First-principles data

1. Si₃Ge₂Sn (space group I4̄m2, tetragonal), uniaxially strained by -3.6% along [001]: PET-MAD-S 1.6 (machine-learned potential) energy relative to the unstrained cell 7.388 meV/atom, uniaxial stress, positive in tension -2.770 GPa
2. RbSrCO3F (space group P-6m2), -1% biaxial strain in the (10-10) plane: PET-OMAD-S (machine-learned potential) energy relative to the unstrained cell 1.088 meV/atom, mean in-plane stress, positive in tension -1.067 GPa
3. 6H-SiC (space group P63mc), +0.5% biaxial strain in the (10-10) plane: PBEsol+D3(BJ) energy relative to the unstrained cell 0.844 meV/atom, mean in-plane stress, positive in tension 2.765 GPa
4. Ga₃NP₂ (space group I4̄m2, tetragonal), uniaxially strained by -3% along [001]: DFT (r2SCAN) energy relative to the unstrained cell 5.225 meV/atom, uniaxial stress, positive in tension -3.154 GPa
5. hcp Ag (space group P63/mmc), +6.75% shear strain between [0001] and [11-20]: EAM (force field) energy relative to the unstrained cell 7.356 meV/atom, shear stress 2.003 GPa
6. K₃Sc₃Se₂STe₃ (space group Cm, monoclinic), uniaxially strained by -0.8% along [100]: DFT (r2SCAN) energy relative to the unstrained cell 0.365 meV/atom, uniaxial stress, positive in tension -0.511 GPa
7. Sc₂InN₃ (space group I4/mmm, tetragonal), (001) in-plane biaxial strain of +0.75%: DFT (LDA) energy relative to the unstrained cell 1.462 meV/atom, mean in-plane stress, positive in tension 3.091 GPa
8. CsRbLiInH₆ (space group P3m1, trigonal), +1.6% biaxial strain parallel to (0001), zero out-of-plane strain: DFT-PBEsol energy relative to the unstrained cell 1.184 meV/atom, mean in-plane stress, positive in tension 0.698 GPa
9. scheelite zirconium germanate, (001) in-plane biaxial strain of +1.5%: rigid-ion Morse (force field) energy relative to the unstrained cell 8.561 meV/atom, mean in-plane stress, positive in tension 8.424 GPa
10. CaAgRhH₆ (space group F4̄3m, cubic), uniaxially strained by -0.75% along [001]: DFT (r2SCAN) energy relative to the unstrained cell 0.123 meV/atom, uniaxial stress, positive in tension -0.555 GPa
11. CdHg4Se3Te2 (space group Imm2), -0.8% biaxial strain in the (001) plane: PET-OMat-S (machine-learned potential) energy relative to the unstrained cell 0.507 meV/atom, mean in-plane stress, positive in tension -0.310 GPa
12. Ca₃Cd₂Cu₂As₄ (space group P3̄m1, trigonal), (112̄0) in-plane biaxial strain of -2.25%: DFT (LDA) energy relative to the unstrained cell 9.020 meV/atom, mean in-plane stress, positive in tension -3.174 GPa
13. Al2B3N5 (space group I-4m2), +2% biaxial strain in the (100) plane, other dimensions held: DFT-PBEsol energy relative to the unstrained cell 13.71 meV/atom, mean in-plane stress, positive in tension 14.28 GPa
14. Na₂TaBiO₆ (space group R3, rhombohedral), (101̄0) in-plane biaxial strain of +1.6%: DFT-PBEsol energy relative to the unstrained cell 4.746 meV/atom, mean in-plane stress, positive in tension 3.746 GPa
15. ordered MoS₀.₅Se₀.₅Te (space group R3m, rhombohedral), (0001) in-plane biaxial strain of -2.4%: rVV10 (remark: doubtful: two programs disagree under rVV10) energy relative to the unstrained cell 14.83 meV/atom
16. wurtzite BP (space group P63mc), -0.8% uniaxial strain along [11-20]: DFT (LDA) energy relative to the unstrained cell 1.023 meV/atom, uniaxial stress, positive in tension -3.400 GPa
17. Be2SSe (space group I-42d), +0.8% uniaxial strain along [100]: DFT (r2SCAN) energy relative to the unstrained cell 0.346 meV/atom, uniaxial stress, positive in tension 0.934 GPa
18. silica (space group C2, monoclinic), -2.4% biaxial strain parallel to (010), zero out-of-plane strain: Tersoff (force field) energy relative to the unstrained cell 8.735 meV/atom, mean in-plane stress, positive in tension -3.695 GPa
19. CdZnGeSe4 (space group I-4), +2.4% uniaxial strain along [100]: PET-MAD-S 1.6+D3(BJ) (machine-learned potential) energy relative to the unstrained cell 1.616 meV/atom, uniaxial stress, positive in tension 0.833 GPa
20. V₂B₃ (space group Cmcm, orthorhombic), +2% biaxial strain parallel to (001), zero out-of-plane strain: MACE-MPA-0 (machine-learned potential) energy relative to the unstrained cell 16.91 meV/atom, mean in-plane stress, positive in tension 15.21 GPa
21. ordered Ge₀.₅Si₂.₅N₄ (space group F4̄3m, cubic), under uniaxial strain of +1.6% in the [111] direction, other dimensions fixed: r2SCAN+D3(BJ)-ATM energy relative to the unstrained cell 5.053 meV/atom, uniaxial stress, positive in tension 11.84 GPa
22. ordered In₀.₄Ga₀.₆As₀.₄Sb₀.₆ (space group R3m, rhombohedral), (101̄0) in-plane biaxial strain of +1%: DFT (r2SCAN) energy relative to the unstrained cell 1.725 meV/atom, mean in-plane stress, positive in tension 1.013 GPa
23. chi-WCo₃, -3% biaxial strain parallel to (0001), zero out-of-plane strain: EAM (force field) energy relative to the unstrained cell 36.52 meV/atom, mean in-plane stress, positive in tension -17.54 GPa
24. ordered Sn₀.₁₂₅Ge₀.₂₅Si₀.₆₂₅ (space group P4̄2m, tetragonal), uniaxially strained by +2% along [001]: DFT (r2SCAN) energy relative to the unstrained cell 3.111 meV/atom, uniaxial stress, positive in tension 2.298 GPa
25. Sr₅MgS₆ (space group C2/m, monoclinic), uniaxially strained by +1.2% along [010]: PET-OMat-S (machine-learned potential) energy relative to the unstrained cell 0.846 meV/atom, uniaxial stress, positive in tension 0.858 GPa
26. ordered In₀.₆Al₀.₄P₀.₆Sb₀.₄ (space group R3m, rhombohedral), applied [112̄0]–[0001] shear of +0.75%: SevenNet-0 (machine-learned potential) energy relative to the unstrained cell 0.075 meV/atom, shear stress 0.117 GPa
27. cesium silver bismuth chloride double perovskite, (001) in-plane biaxial strain of -1.6%: DFT (LDA) energy relative to the unstrained cell 4.520 meV/atom, mean in-plane stress, positive in tension -1.362 GPa
28. Hf₃PtSe₈ (space group P3̄m1, trigonal), (0001) in-plane biaxial strain of -1.6%: rVV10 energy relative to the unstrained cell 5.604 meV/atom, mean in-plane stress, positive in tension -2.298 GPa
29. Se₄O₉ (space group R3̄, rhombohedral), (0001) in-plane biaxial strain of -3%: DFT (LDA) energy relative to the unstrained cell 15.61 meV/atom, mean in-plane stress, positive in tension -7.497 GPa
30. B₂NP (space group I4̄2d, tetragonal), (001) in-plane biaxial strain of -2.4%: GFN1-xTB (tight binding) energy relative to the unstrained cell 16.66 meV/atom, mean in-plane stress, positive in tension -13.26 GPa
31. indium antimonide, under uniaxial strain of +2% in the [110] direction, other dimensions fixed: LAK energy relative to the unstrained cell 2.912 meV/atom, uniaxial stress, positive in tension 1.430 GPa
32. RbGeSbBr₆ (space group P312, trigonal), uniaxially strained by -1% along [0001]: optB88-vdW (remark: doubtful: it relaxed to a cell whose proportions differ from the given one's by over 8%) energy relative to the unstrained cell 0.108 meV/atom, uniaxial stress, positive in tension -0.094 GPa